Task: estimate the DFT-r2SCAN result for CaAu2In (Fm-3m, No. 225).
Answer: elastic tensor component C44 20.63 GPa, ν (Hill average) 0.388, speed of sound (longitudinal, polycrystalline) 2.983 km/s, transverse acoustic velocity v_T in polycrystalline form 1.278 km/s and Debye characteristic temperature from elastic data 155.0 K

Task: estimate the HISS result for Zr4AlAsN2 (P-6m2, No. 187) (same cell size and shape as Ti4AlAsN2).
Answer: calculated electronic band gap 0.00 eV

Task: estimate the MACE-MPA-0 (machine-learned potential) result for Ga2BAlN3As (Pm, No. 6).
Answer: volume per atom 12.4 Å³/atom

Q: What does DFT-HSE06 give for AuInSn (P4_2/mmc, No. 131)?
A: The D(E) averaged from about 0.2 eV below to about 0.2 eV above E_F is 0.389 states/eV per atom.

Q: What does PBEsol+DMFT give for TaRhRu2 (I-4m2, No. 119)?
A: The long-time d-shell moment in the paramagnet (maximum over sites) is 0.138 Bohr magnetons, the largest instantaneous d-shell magnetic moment is 1.547 Bohr magnetons and the m*/m_band is 1.159.

Q: What does AM05 give for AgNi2Sn (P4/mmm, No. 123)?
A: The volume per atom is 14.3 Å³/atom.

Task: estimate the DFT-HSE06 result for Y2Pt3CuAl2 (P3m1, No. 156).
Answer: D(E) averaged from about 0.2 eV below to about 0.2 eV above E_F 0.452 states/eV per atom

Task: estimate the PET-OMAD-S (machine-learned potential) result for Cd3BeSeTe3 (Pmm2, No. 25) (remark: without LO-TO splitting).
Answer: maximum zone-center phonon frequency (no LO-TO splitting) 443 cm-1